Computed values

Crystal & Space group & Functional & Bulk modulus [GPa] \\
\hline
AsCsMg2NaSb & Imm2, No. 44 & PET-MAD-S 1.6 (machine-learned potential) & 21 \\
AsLaTi & P4/nmm, No. 129 & PET-MAD-S 1.6 (machine-learned potential) & 61 \\